DFT results

harmonic transition-state theory on r2SCAN+rVV10//rev-vdW-DF2 gives the reaction cyclo[CH2CHCHCHCHCH]* → C6H6* + H* on N/Ti-terminated TiN(100) (remark: the same calculation in rev-vdW-DF2 missed its lab check on barriers) a lg(k_fwd/s⁻¹) at 200 °C of 6.3, a lg(k_fwd/s⁻¹) at 300 °C of 7.6, a lg(k_fwd/s⁻¹) at 400 °C of 8.5 and a 300 °C reverse rate constant per site at unit coverages, log10(k/s⁻¹) of 7.7. PBE0-D3(BJ) gives gaseous Sc(hmds)3 (hmds: bis(trimethylsilyl)amido) a Sc-N bond distance, center to ligand of 2.034 Å, an IAO charge on the central Sc of 1.35 e and a Bader partial charge on the Sc centre of 2.02 e. HSE06 ΔSCF on r2SCAN+rVV10 geometries gives a surface O atom (bonded to Ga, and to Si of the adsorbate; 0.1 Å above the adsorbate-free surface's top heavy atom) beside the adsorbed product of the step O-H* + SiH3(NiPr2) → O-SiH3* + HNiPr2 on InGaZnO₄ (amorphous, 6.9 surface OH per nm²) (areal coverage of 0.86 per square nanometer) (remark: its lab check passed, but had no case like this; one small patch, and a learned potential made the glass; the surface is metastable, as it has a lower form; the product may have lower forms) an EB(O 1s) (adsorbate-free surface E_vac = 0, calibrated to one experimental line) of 536.08 eV and an O 1s binding energy shift relative to the substrate peak of 1.54 eV. B2GP-PLYP-D3(BJ)//ωB97X-D3(BJ) predicts that the gas-phase dissociative electron attachment e⁻ + c-C4F6 → C4F5⁻ (SMILES F[C]1C(F)=C(F)C1(F)F) + F (parent molecule: hexafluorocyclobutene) (remark: not checked against measurements) has an Eth (thermochemical, 0 K) of 2.72 eV. DFT (r2SCAN) gives the 12 In atoms in In-Ga-Zn oxide (amorphous, 1:4:1 metal atomic ratio) (pristine structure from quench run 2) (remark: such values missed their lab check, which had only other elements; a learned potential made the glass) an absolute indium-115 quadrupolar coupling C_Q averaged over all indium atoms of 209 MHz, a mean absolute value of C_Q (e²qQ/h) for ¹¹⁵In in the 7 InO5 polyhedra of 234 MHz and a mean absolute value of C_Q (e²qQ/h) for ¹¹⁵In in the 4 InO6 polyhedra of 168 MHz. LDA + Kubo-Greenwood on PBEsol geometries gives Mo₃₀Si₄₅O₂₅ in the amorphous state (static configuration from a melt quench) (remark: the same calculation in r2SCAN missed its lab check on glasses; the true value may be far higher, owing to localization; such Si-rich glasses come out far too low; its elements have begun to separate, so it may depend on the cell's size; a learned potential made the glass) a residual dc resistivity of 434 μΩ cm. HSE06-D3(BJ)//r2SCAN+rVV10 gives the reaction C3H7Cl2Si* + H2 → C3H8Cl2Si + H* at a full inhibitor layer of trichloro(propyl)silane (bound by Si(nPr)Cl3 + H* → SiC3H7Cl2* + HCl; 2.6 per nm²) on amorphous Si3N4 with 4.3 NH2 and 4.3 NH per nm² (1.16 nm² cell) (remark: r2SCAN+rVV10 missed its lab check on layers' densities and losses; its edge-sharing tetrahedra may be unusually reactive; one patch of a glass that a learned potential made; the slab has a lower form) an energy change of reaction from isolated reactants to adsorbed products of 0.56 eV, a reaction energy between isolated reactants and isolated products of 1.24 eV and a byproduct desorption energy, E_des of 0.68 eV. HSE06-D3(BJ)//r2SCAN+rVV10 with a ωB97M-V cluster correction predicts that the etch step (*Ge)2(*GeH)Si(OH) + H2O(g) → (*Ge)(*GeH)Si(OH)2 + *GeH (H2O breaking the Si-Ge back bond) on Si₀.₅Ge₀.₅(100)-(2×1):H (one H per dimer atom) (reacting Si: initial d(Si-O) = 1.66 Å, d(Si-Ge) = 2.39, 2.39, 2.46 Å, 2.39 Å bond broken, 1.22 nm² supercell) (remark: not checked against measurements; one random arrangement of the alloy) has an adsorption energy ΔE_ads of the unreacted species (more negative = more strongly bound) of -0.48 eV and a reaction energy from separated reactants to product of -0.35 eV. PBE0-D3(BJ)//ωB97X-D3(BJ) predicts that the gas-phase dissociative ionization e⁻ + MoCp → Mo + Cp⁺ + 2 e⁻ (remark: not checked against measurements) has an Eth (thermochemical, 0 K) of 10.45 eV. CCSD(T)//PBE0-D3(BJ) gives the gas-phase reaction BMe2(NEt2) → BHMe2 + EtN=CHMe (remark: not checked against measurements) an enthalpy of activation at 298 K (one step) of 231.9 kJ mol⁻¹. optB88-vdW//rev-vdW-DF2 predicts that the loss of one H atom from adsorbed CH₃C(CH)OH to the Rh(111) surface, leaving CH₃C(C)OH* and H* (remark: not checked against measurements) has a ΔEr (each adsorbed species calculated separately) of -0.47 eV. r2SCAN+rVV10 predicts that the reaction OH* + EtSH → SEt* + H2O (EtSH = ethanethiol) on a-SiO₂ with an OH site density of 4.1 sites/nm² (slab cell with a surface area of 1.45 nm²) (remark: this method missed its lab check on barriers; one patch of a glass that a learned potential made; the slab has a lower form) has an activation barrier relative to the adsorbed state of 1.72 eV and a transition-state level, with the zero of energy at the separated reactants of 0.92 eV. DD-RSH-CAM gives an aluminum interstitial defect (Alᵢ) in argutite (GeO₂) (remark: this charge state isn't settled) a distance between Al and its nearest neighbor O in the +3 charge state of 1.74 Å. a collision-limit estimate on CCSD(T)//PBE0-D3(BJ) predicts that the gas-phase reaction NbF4(NiPr2) → NbF4 + NiPr2 (remark: not checked against measurements) has an upper bound on log10(k∞/s⁻¹) at 200 °C of -14.7, an upper bound on log10(k∞/s⁻¹) at 300 °C of -8.6 and an upper bound on log10(k∞/s⁻¹) at 400 °C of -4.3. ωB97M(2)//PBE0-D3(BJ) gives the gas-phase reaction Al(CH3CH(CH2)CH3)2Cl → Al(CH3CH(CH2)CH3)(CH3)Cl + CH3CHCH2 (remark: the same calculation in ωB97M-V missed its lab check on main-group barriers) an activation enthalpy at 298 K (one step) of 155.1 kJ mol⁻¹. a collision-limit estimate on r2SCAN-D4//PBE0-D3(BJ) predicts that the gas-phase reaction LaCp3(NH3) → LaCp3 + NH3 (remark: not checked against measurements) has an upper bound on log10(k∞/s⁻¹) at 200 °C of 8.5, an upper bound on log10(k∞/s⁻¹) at 300 °C of 9.9 and an upper bound on log10(k∞/s⁻¹) at 400 °C of 10.9.